Computed values

Calculations on GeSeS [Pmmn] with r²SCAN+rVV10 with independent particles and r²SCAN+rVV10's gap yield an ε∞ (IPA) of 7.34 and a polarization-dependent absorption edge shift of 0.95 eV.
With hybrid DFT (HSE06), we obtain for scheelite-type BaMoO4 [I41/a] a net magnetic moment μ of 0.0 μB/atom.
Calculations on AuCuCl4 [C2/c] with r²SCAN+D4 yield a net magnetic moment μ of 0.0 μB/atom.
With r²SCAN with independent particles and HSE06's gap, where absorption reaches 1 per μm, we obtain for NbKS3 [Cmc2_1] (gap: HSE06, wavelength: 589, thickness: 500) a photon energy at which the absorption coefficient reaches 1 μm⁻¹ of 1.76 eV.